formula  system  functional  alloy formation energy referenced to the corresponding WMoO₄ and WMoS₄ sheets [meV atom⁻¹]
WMoS₂O₂  freestanding sheet  PET-MAD-S 1.6 (machine-learned potential)  16.33